Calculated properties

Compound, Symmetry, System, Method, Remark, Result
Na3MnH6, R-3, -, revTPSS, -, highest spin moment of any atom 2.139 Bohr magnetons
Y2Ru3Cu, R-3m, -, MACE-MPA-0 (machine-learned potential), -, single-crystal elastic constant C44 38.31 GPa; Poisson's ratio ν_H in the Hill approximation 0.366; polycrystalline longitudinal elastic wave velocity v_l 4.837 km/s; aggregate shear-wave velocity V_S 2.221 km/s; Debye temperature from elastic constants 285.6 K
Cs3TaO2S2, Imm2, at 1 GPa, DFT-PBEsol, -, volume per atom 31.0 Å3/atom
SrCa2I6, P-6, -, DFT (r2SCAN), doubtful: the cell and its end members may not have kept one structure, mixing enthalpy with respect to P-62m SrI2 and P-62m CaI2 -1.890 meV atom⁻¹